Formula; Space group; System; Method; Remark; Result
N₂Ti₄Zn; Cmcm; (010) surface, Ti-terminated, with Zn beneath; DFT (r2SCAN); -; electron work function 3.48 eV
Ca₃O₉Si₂Zr; P2₁/c; calcium vacancy, crystallographic site 4e, x/a = 0.36, y/b = 0.08, z/c = 0.39; hybrid DFT (HSE06); -; "transition level ε(+3/+2) measured from the VBM 0.20 eV; transition level ε(+3/+2) measured down from the CBM 6.13 eV; transition level ε(+2/+1) measured from the VBM 1.00 eV; transition level ε(+2/+1) measured down from the CBM 5.34 eV"
AlCu₂GaTe₄; I4̄2m; (101) surface, terminated by half a plane of Ga, with Te beneath; r2SCAN+rVV10; -; scalar surface stress ½ Tr f (positive if tensile) 1.1 N/m
BaMg₂O₃; Immm; (011) surface, terminated by half a plane of Ba, with O beneath, from the bulk band edges; hybrid DFT (HSE06); -; E_vac − E_CBM -0.56 eV
Br₆Na₂Pa; P4₂/mnm; neutral bromine vacancy, Wyck. 4f, frac. coords [0.29, 0.29, 0], Br-rich regime; r2SCAN+rVV10; -; formation enthalpy 3.35 eV
GeI₆K₂O₁₈; R3̄; oxygen vacancy, at (0.06, 0.54, 0.12), Wyckoff 18f, μi from equilibrium with the crystal's decomposition phases; r2SCAN with HSE06 band edges; further charges may be stable; defect formation enthalpy with the Fermi energy at midgap 1.33 eV
Ti2Te; C2/m; -; DFT (r2SCAN); -; net spin moment 0.00 μ_B/atom
wurtzite OZn; -; substitutional zirconium impurity at the zinc site; hybrid DFT (HSE06); further charges may be stable; "transition level ε(+2/+1) measured from the VBM 2.40 eV; transition level ε(+2/+1) measured down from the CBM 0.13 eV; transition level ε(+1/0) measured down from the CBM 0.03 eV"
AtLaS; R3̄m; -; r2SCAN+rVV10; -; "convex hull distance ΔE_hull 0.0 meV atom⁻¹; mass density 5.81 g/cm^3; formation energy per atom including spin-orbit coupling -2.032 eV atom⁻¹"
SrCa2Se3; P-3m1; Ca vacancy, in the growth that favours it most; r2SCAN+rVV10 with HSE06 band edges; -; "E_form at the VBM (q = -1) 3.12 eV; E_form at the VBM (q = -2) 3.99 eV"
hafnon (HfO₄Si); -; substitutional phosphorus impurity at the silicon site next to a silicon vacancy; hybrid DFT (HSE06); "P_Si–v_Si(-5) has rearranged away from the named sites; P_Si–v_Si(-5) may not be converged; P_Si–v_Si can rearrange into a lower defect"; total magnetic moment in charge state -5 0 Bohr magnetons
Ba₂IrO₆; P6₃mc; (101̄0) surface, terminated by half a plane of Ba, with O beneath; DFT (r2SCAN); -; sphere-integrated magnetisation of the outermost iridium atoms 0.34 Bohr magnetons
CrGaO₆Sn; P4₂nm; (101) surface, O-terminated, with GaO beneath; DFT (r2SCAN); -; electron work function 7.63 eV
(GaₓY₁₋ₓ)₂O₃ (x = 0.75); C2/m; disordered solid solution; DFT (r2SCAN); The cell didn't keep the structure that is given, since its atoms lie 0.33 Å (rms) from their sites, so its values are those of a distorted form; "alloy formation energy relative to the end members 76.4 meV atom⁻¹; interaction parameter of mixing Ω_mix 1.018 eV per shared site; mass density 5.61 g/cm^3; relative volume of mixing ΔV_mix/V_Vegard 3.5 %"
Ga₂Mg₄Sr; Cmmm; (131) surface, Ga-terminated, with 2 Mg beneath; DFT (r2SCAN); -; scalar surface stress ½ Tr f (positive if tensile) 0.5 N/m
Cu2O; Pn-3m; Cl on O's site next to a vacancy of Cu; hybrid DFT (HSE06); shallow levels aren't counted; "most positive stable charge state 0 e; lowest stable charge state -1 e"